{"formula": "KGe₃Si₂", "sg": "C2/m, no. 12", "xc": "r²SCAN", "E_form [eV/atom]": 0.00}
{"formula": "BaMg₆Al₆Ti₂O₂₀", "sg": "R3̄, no. 148", "xc": "r2SCAN+U", "incompressibility [GPa]": 172}
{"formula": "BiMgSbO₆", "sg": "P321, no. 150", "xc": "r2SCAN+rVV10", "shear modulus [GPa]": 83, "modulus of elasticity [GPa]": 212}
{"formula": "TiNbO₃(PO₄)", "sg": "Pc, no. 7", "xc": "HSEsol", "magnetic moment per atom [Bohr magnetons per atom]": 0.00}
{"formula": "Mg₈Zn₃GaSe₁₂", "sg": "Cm, no. 8", "xc": "HSEsol", "calculated band gap with SOC [eV]": 1.07}
{"formula": "CaGdPt₂", "sg": "P4/mmm, no. 123", "case": "(110) surface plane", "xc": "r²SCAN", "WF [eV]": 3.09}
{"formula": "SrB2O4", "sg": "P21/c", "case": "(010) surface", "xc": "band alignment in G0W0 (on r2SCAN's bands)", "G₀W₀ ionization energy (IE) of the lowest-energy facet [eV]": 8.37, "G0W0 electron affinity of the most stable surface [eV]": -1.25}
{"formula": "CaZnWO₅", "sg": "C2/m, no. 12", "xc": "r2SCANh", "atomic volume [A^3/atom]": 16.9}
{"formula": "GeTe₂ (germanium ditelluride)", "sg": "P3̄m1, no. 164", "case": "(022̄1) surface plane", "xc": "r2SCAN+rVV10", "E_surf [J/m^2]": 0.29}
{"formula": "Ni₄(NO₂)(NO₃)₇", "sg": "P1, no. 1", "xc": "r2SCAN+U+rVV10", "ρ_calc [g/cm3]": 3.27, "decomposition energy (negative if stable) [meV/atom]": 34}
{"formula": "Ag₄Cd₈In₄TeSe₁₅", "sg": "Pm, no. 6", "case": "(100) surface plane", "xc": "r²SCAN", "E_surf [J/m^2]": 0.34}
{"formula": "MgRh₂Ga", "sg": "Fm3̄m, no. 225", "case": "(210) surface plane", "xc": "r²SCAN", "WF [eV]": 4.05}
{"formula": "Pb2ZnSeF4", "sg": "Imm2", "xc": "HSE06", "calculated band gap [eV]": 2.88}
{"formula": "Cs₃Ca₂F₇", "sg": "I4/mmm, no. 139", "xc": "r²SCAN", "calculated lowest direct bandgap [eV]": 7.29}
{"formula": "Fe2TaGa", "sg": "Fm-3m", "case": "(110) surface, no spin", "xc": "r2SCAN+rVV10", "WF [eV]": 4.70}
{"formula": "Gd₈AgGa₇O₂₄", "sg": "P2₁/c, no. 14", "xc": "r²SCAN", "ρ_calc [g/cm3]": 8.08, "decomposition energy (negative if stable) [meV/atom]": 56, "E_coh per atom [eV/atom]": 5.86}
{"formula": "TaRu₂", "sg": "P6₃/mmc, no. 194", "xc": "r²SCAN", "magnetic moment per atom [Bohr magnetons per atom]": 0.00}
{"formula": "PrCo₂B₂", "sg": "I4/mmm, no. 139", "xc": "r²SCAN", "ρ_calc [g/cm3]": 7.23, "decomposition energy (negative if stable) [meV/atom]": -66, "total DOS at the Fermi energy [per eV per atom]": 0.38}
{"formula": "Mg2CdZn2Se5", "sg": "Imm2", "xc": "r2SCAN+rVV10", "magnetic moment per atom [Bohr magnetons per atom]": 0.00}
{"formula": "La7Cu8RhO16", "sg": "P-1", "xc": "r²SCAN", "ρ_calc [g/cm3]": 5.59, "decomposition energy (negative if stable) [meV/atom]": 61, "E_coh per atom [eV/atom]": 5.67}
{"formula": "CsK₃Sn₂Cl₈", "sg": "P1, no. 1", "xc": "r2SCAN+rVV10", "incompressibility [GPa]": 16}
{"formula": "PbGe₇O₁₆", "sg": "P1, no. 1", "case": "non-spin-polarized", "xc": "HSE06", "ρ_calc [g/cm3]": 4.13}
{"formula": "RhBi₄", "sg": "Ia3̄d, no. 230", "case": "(110) surface plane", "xc": "r2SCAN+rVV10", "WF [eV]": 4.20}
{"formula": "BiNb₂S₄", "sg": "C2, no. 5", "case": "(001) surface plane", "xc": "r2SCAN+rVV10", "E_surf [J/m^2]": 0.53}